Calculated properties

GaTlCl2F4 (C2/m) / rev-vdW-DF2 (remark: doubtful: it includes the strain energy of another functional's geometry) / alloy formation enthalpy from the R-3 parent compounds TlGaF6 and TlGaCl6: 8.621 meV per atom